First-principles data

S-doped Σ13 (431)[-111] symmetric tilt grain boundary in fcc Cu, 0.98 nm² per solute atom
functional: r2SCAN
remark: not checked against measurements
free-surface segregation energy, ΔE_seg^FS, relative to substitutional solute in bulk Cu, for the lowest-energy site on either fracture surface (negative = segregation favored): -2.61 eV

Mn segregant at the N-terminated Cu(111)/TiN(111) coincidence interface, solute coverage 1 atom per 0.66 nm², 4:3 coincidence cell, 30° rotation, TiN strained -2.4% and -2.4%
functional: r2SCAN
remark: not checked against measurements; an idealized interface, with no sites tried inside the TiN
E_seg,FS (solute, bulk Cu substitutional site to TiN fracture surface, negative if bound): -1.75 eV

Zr at the Cu/TaN coincidence phase boundary, (111) plane of Cu against the N-terminated (0001) plane of WC-type TaN, solute coverage 1 atom per 0.66 nm², 4:3 coincidence cell, 30° rotation, TaN strained -0.6% and -0.6%
functional: r2SCAN
remark: not checked against measurements; an idealized interface, with no sites tried inside the TaN; the two sides sheared, so it depends on the coverage; the fracture surfaces are metastable
solute free-surface segregation energy, Cu fracture surface vs bulk Cu substitutional site (negative if favourable): -0.38 eV

Ag at the coincidence interface of Cu(111) with Si-terminated 3C-SiC(111), one solute atom per 0.72 nm², matched at 13:9 surface cells, rotated by 13.9°, SiC strained by -1.4% and -1.4%
functional: r2SCAN
remark: not checked against measurements; an idealized interface, with no sites tried inside the SiC; the conductor would break within itself first; includes a transfer of charge that parted faces wouldn't have
E_seg,FS (solute, bulk Cu substitutional site to SiC fracture surface, negative if bound): -0.46 eV